DFT results

AlScN2 (P4mm, #99), neutral aluminum vacancy (site 1 of 3), 48-site supercell by r2SCAN meta-GGA → avg. 1NN radial relaxation around the defect (+ outward, − inward) 0.203 Å, largest displacement of a host atom 0.235 Å